Simulation summary

DFT (PBEsol) predicts that Sb2V2P3Cl3 (space group Pmm2) (at a pressure of 1 GPa) has a maximum distance from Sb to its first-shell neighbors of 2.689 angstrom and a relative volume variation of -2.470 %. r2SCAN meta-GGA gives Sn3Ag11NiSb (space group Pm) (-2% (100) biaxial strain) a maximum distance from Sb to its first-shell neighbors of 3.440 angstrom and a lattice strain Δd/d_0 of the (100) planes of 3.204 %. PBE+D3(BJ) predicts that ordered Sb2S1.5Se1.5 (space group Pm) (-1.2% (001) biaxial strain) has a maximum distance from Sb to its first-shell neighbors of 3.266 angstrom and a lattice strain Δd/d_0 of the (001) planes of 1.234 %. DFT (PBEsol) predicts that MoSb2 (space group Pnnm) (+1.6% biaxial strain in the (001) plane, other dimensions held) (remark: doubtful) has a maximum distance from Sb to its first-shell neighbors of 3.167 angstrom.